First-principles data

Q: What does DFT (r2SCAN) give for a Ga atom (bonded to 4 O; 3.26 Å from the defect) at interstitial H (charge +1; as a hydroxyl; nearest metals Ga at 2.4 Å, Ga at 2.5 Å, Ga at 2.8 Å, Ga at 3.3 Å and Ga at 3.3 Å) in amorphous Ga₂O₃ (remark: not checked against measurements; a learned potential made the glass; includes a lasting rearrangement of the glass; without the cell's charged background, about 0.2 eV higher per unit of positive charge; with the core hole its sign may differ)?
A: The initial-state Ga 1s binding energy relative to the average for gallium in the defect-free film is 0.09 eV and the initial-state Ga 1s core-level shift (CLS) from the same atom's binding energy in the pristine structure is 0.04 eV.

Task: estimate the DFT (r2SCAN) result for a Ga atom (bonded to 5 O; 3.88 Å from the defect) at an O vacancy holding two H (charge 0; as two H on metals; the missing O was bonded to 3 Zn; nearest metals Zn at 1.6 Å, Zn at 2.1 Å, Zn at 2.3 Å, Zn at 3.1 Å and In at 3.7 Å) in a-InGaZnO₄ obtained at a quenching rate of 270 K ps⁻¹ (remark: not checked against measurements; a learned potential made the glass; with the core hole its sign may differ).
Answer: initial-state Ga 1s binding energy relative to the average for gallium in the defect-free film 0.10 eV and initial-state Ga 1s core-level shift (CLS) from the same atom's binding energy in the pristine structure -0.04 eV